First-principles data

Q: What does r²SCAN give for the (11-20) surface of Ge4S2SeTe (space group R3m) (7.8 Å film)?
A: The calculated energy gap is 1.24 eV.

Task: estimate the r²SCAN result for orthorhombic CuZnBa₄H₁₂ (space group Cmmm).
Answer: calculated energy gap 0.00 eV

Task: estimate the B1WC result for monoclinic VLi₆SbO₈ (space group P2).
Answer: calculated energy gap 3.80 eV

Task: estimate the EV93 result for the (110) surface of cubic InMgSrBa (space group F4̄3m) (5.8 Å thick).
Answer: calculated energy gap 0.00 eV

Task: estimate the GGA-PBEsol result for tetragonal Cu₂PtMn (space group I4/mmm).
Answer: calculated energy gap 0.00 eV

Task: estimate the HSE result for Fe3Co2Pd (space group P4/mmm).
Answer: calculated energy gap 0.00 eV

Q: What does r2SCAN+rVV10 give for the (110) surface of tetragonal AlCoTa₄ (space group P4/mcc) (8.8 Å thick)?
A: The calculated energy gap is 0.00 eV.

Q: What does HSE give for the (110) surface of RhO2 (space group Pa-3) (10.2 Å film)?
A: The calculated energy gap is 0.00 eV.

Q: What does GGA-PBEsol give for the (001) surface of CaAgF4 (space group I41/a) (10.1 Å film)?
A: The calculated energy gap is 0.00 eV.

Q: What does DD-r2SCANH give for tetragonal GaHg₂LiTe₄ (space group I4̄2m)?
A: The calculated energy gap is 1.28 eV.

Q: What does HSE12s give for the (100) surface of tetragonal GaPtNb₆ (space group I4/mmm) (9.5 Å thick)?
A: The calculated energy gap is 0.00 eV.

Task: estimate the HSE result for the (110) surface of tetragonal ordered Hf₀.₆Zr₀.₄C (space group I4/mmm) (4.6 Å thick).
Answer: calculated energy gap 0.00 eV

Q: What does HSE give for the (101̄0) surface of hexagonal Cd₃SSeTe (space group P6₃mc) (7.5 Å thick)?
A: The calculated energy gap is 1.79 eV.

Q: What does HSE03 give for rhombohedral Pd₄Mo (space group R3̄m)?
A: The calculated energy gap is 0.00 eV.

Q: What does HSE give for the (100) surface of barite-type TlO₄Cl (9.3 Å thick)?
A: The calculated energy gap is 6.25 eV.

Task: estimate the r²SCAN result for the (001) surface of monoclinic In₆AuPd₅ (space group P2/m) (20.9 Å thick).
Answer: calculated energy gap 0.00 eV